DFT results

decomposition of surface-bound CH2CO to surface-bound CH2C and oxygen adatom on Ru(10-15) | r²SCAN+rVV10//rev-vdW-DF2 (remark: the same calculation in rev-vdW-DF2 missed its lab check) | reaction barrier measured from the adsorbed reactant 0.47 eV | apparent activation energy relative to the gas-phase reactant -2.23 eV
decomposition of surface-bound CH3OH to surface-bound CH3O and hydrogen adatom on Mo(321) | r²SCAN+rVV10//rev-vdW-DF2 (remark: the same calculation in rev-vdW-DF2 missed its lab check) | reaction barrier measured from the adsorbed reactant 0.37 eV | apparent activation energy relative to the gas-phase reactant -0.83 eV